Computed values

An Ag substitutional on Al in aluminum nitride (AlN) (total magnetic moment 1 μB for q = -1 and 0 μB for q = -2) was studied in HISS (remark: such barriers missed their lab check, and real ones can be far lower), where its Marcus capture barrier (hole capture at charge -2) equals 1.44 eV.
Within DFT-r2SCAN, a Sc substitutional in diamond (carbon) (total magnetic moment 1 μB for q = 0 and 0 μB for q = -1) (remark: the carrier changes its orbital on the way; such barriers missed their lab check, and real ones can be far lower) is found to have a Marcus capture barrier (hole capture at charge -1) of 0.88 eV.
Within DFT-r2SCAN, a Sb substitutional on Ga in gallium(III) arsenide (GaAs) (total magnetic moment 0 μB for q = +2 and 1 μB for q = +1) (remark: such barriers missed their lab check, and real ones can be far lower) is found to have a Marcus capture barrier (electron capture at charge +2) of 0.14 eV, a classical capture barrier from the configuration-coordinate curves (hole capture at charge +1) of 0.17 eV and a Marcus capture barrier (hole capture at charge +1) of 0.16 eV.
A H–vacancy defect pair (H_i–V_C) in 4H-silicon carbide (h configuration on the C sublattice, M(q = +2) = 1 μ_B, M(q = +1) = 0 μ_B, with the q = +1 state metastable) was studied in DD-r2SCAN (remark: one charge is never the lowest (negative U); such barriers missed their lab check, and real ones can be far lower), where its Marcus capture barrier (electron capture at charge +2) equals 1.22 eV, its classical capture barrier from the configuration-coordinate curves (hole capture at charge +1) equals 0.03 eV and its Marcus capture barrier (hole capture at charge +1) equals 0.04 eV.